Calculated properties

PBEsol+DMFT predicts that Au1 Fe1 Rh1 (P4/nmm, no. 129) has a largest screened d-shell local moment in the paramagnetic phase of 2.490 Bohr magnetons and a largest instantaneous d-shell magnetic moment of 2.752 Bohr magnetons. PBEsol+DMFT gives Co1 Ga1 Rh1 Ti1 (I4̄m2, no. 119) a largest screened d-shell local moment in the paramagnetic phase of 0.541 Bohr magnetons, a largest instantaneous d-shell magnetic moment of 1.547 Bohr magnetons and a QP mass enhancement of 1.715. PBEsol+DMFT predicts that Cu3 Fe1 (I4/mmm, no. 139) (on the lattice of FeIr3) has a largest screened d-shell local moment in the paramagnetic phase of 2.694 Bohr magnetons and a largest instantaneous d-shell magnetic moment of 2.809 Bohr magnetons. PBEsol+DMFT predicts that Mn1 Ni1 Sn1 (Cmcm, no. 63) has a largest screened d-shell local moment in the paramagnetic phase of 3.407 Bohr magnetons and a largest instantaneous d-shell magnetic moment of 3.574 Bohr magnetons. PBEsol+DMFT gives As2 Cr3 O8 (P1̄, no. 2) (on the lattice of Cu3As2O8) a largest screened d-shell local moment in the paramagnetic phase of 3.902 Bohr magnetons and a largest instantaneous d-shell magnetic moment of 3.954 Bohr magnetons. PBEsol+DMFT predicts that Co5 Ir2 Pt3 (P3m1, no. 156) (+2.25% biaxial strain in the (0001) plane) has a largest screened d-shell local moment in the paramagnetic phase of 1.294 Bohr magnetons, a largest instantaneous d-shell magnetic moment of 1.793 Bohr magnetons and a QP mass enhancement of 2.618. PBEsol+DMFT predicts that Co1 Ir1 Ni1 (P3m1, no. 156) has a largest screened d-shell local moment in the paramagnetic phase of 0.725 Bohr magnetons, a largest instantaneous d-shell magnetic moment of 1.611 Bohr magnetons and a QP mass enhancement of 1.858. PBEsol+DMFT predicts that Al1 Co1 Cu1 (I4mm, no. 107) has a largest screened d-shell local moment in the paramagnetic phase of 0.192 Bohr magnetons, a largest instantaneous d-shell magnetic moment of 1.368 Bohr magnetons and a QP mass enhancement of 1.370. PBEsol+DMFT predicts that Mn4ZnGaC2 (P-6m2) has a largest screened d-shell local moment in the paramagnetic phase of 1.776 Bohr magnetons, a largest instantaneous d-shell magnetic moment of 2.525 Bohr magnetons and a QP mass enhancement of 4.193. PBEsol+DMFT predicts that niobium monoboride (NbB) (I4₁/amd, no. 141) (at 10 GPa) has a largest screened d-shell local moment in the paramagnetic phase of 0.052 Bohr magnetons, a largest instantaneous d-shell magnetic moment of 1.681 Bohr magnetons and a QP mass enhancement of 1.064. PBEsol+DMFT gives Cu2 Se4 Si1 (I4̄2m, no. 121) a largest screened d-shell local moment in the paramagnetic phase of 0.025 Bohr magnetons, a largest instantaneous d-shell magnetic moment of 0.434 Bohr magnetons and a QP mass enhancement of 1.010. PBEsol+DMFT predicts that AsNi2GaO6 (R3) (on the lattice of SbNi2GaO6) has a largest screened d-shell local moment in the paramagnetic phase of 1.889 Bohr magnetons and a largest instantaneous d-shell magnetic moment of 1.921 Bohr magnetons.